{"formula": "monoclinic Al₃P₂As", "sg": "Cm", "xc": "PBEsol", "minimum optical phonon frequency ω_min at the Γ point (imaginary modes negative) [cm-1]": 71.68}
{"formula": "cubic CoPd₇", "sg": "Fm3̄m", "xc": "r²SCAN", "K_0 [GPa]": 182}
{"formula": "trigonal Mo₂SnS₆", "sg": "P3̄m1", "xc": "rVV10", "density of states N(E) averaged over approximately E_F ± 0.2 eV [states/eV per atom]": 0.312, "G_VRH [GPa]": 29.68, "Young's modulus (Voigt–Reuss–Hill average) [GPa]": 73.48, "c11 [GPa]": 148.7, "c12 [GPa]": 29.61, "c13 [GPa]": 19.15}
{"formula": "layered perovskite strontium pyroniobate", "sg": "Cmc2₁", "xc": "PBEsol", "formation energy [eV atom⁻¹]": -3.01}
{"formula": "tetragonal TiMnGa", "sg": "I4mm", "xc": "PET-OMat-S (machine-learned potential)", "formation energy [eV atom⁻¹]": -0.36}
{"formula": "tetragonal Zr₂Tl", "sg": "I4/mmm", "xc": "HSE06", "c44 [GPa]": 93.61}
{"formula": "ZrAl", "sg": "P4/mmm", "xc": "r²SCAN", "unit cell dimension a [Å]": 3.038, "unit-cell edge length c [Å]": 4.164, "D_calc [g/cm^3]": 5.106, "mean nearest-neighbour distance [Å]": 2.992, "measured": "ZrAl (Cmcm): density = 5.02 g/cm³ (X-ray density, Guinier X-ray diffraction)"}
{"formula": "tetragonal Na₃CdH₅", "sg": "I4/mcm", "xc": "PBEsol", "K_0 [GPa]": 23}
{"formula": "rhombohedral Ga₄AlN₄Sb", "sg": "R3m", "xc": "r²SCAN", "formation energy [eV atom⁻¹]": -0.54}
{"formula": "tetragonal IrInO₄", "sg": "I4₁md", "xc": "r²SCAN", "V/N [Å³ per atom]": 11.7}
{"formula": "tetragonal SrLa₂Zn₃", "sg": "P4/mmm", "case": "constrained to the CaLa₂Zn₃ lattice", "xc": "PBEsol", "density of states N(E) averaged over approximately E_F ± 0.2 eV [states/eV per atom]": 0.790, "polarization-averaged intraband plasma energy [eV]": 3.755, "ħω_p,ab [eV]": 3.992, "unscreened plasma frequency along c [eV]": 3.227, "direction-averaged ρλ [10⁻¹⁶ Ω m²]": 17.16, "in-plane ρλ product [10⁻¹⁶ Ω m²]": 15.27}
{"formula": "RbCsAu4P2", "sg": "I-4m2", "xc": "PBEsol", "remark": "doubtful", "⟨ε_∞⟩": 10.45, "directionally averaged long-wavelength refractive index": 3.233}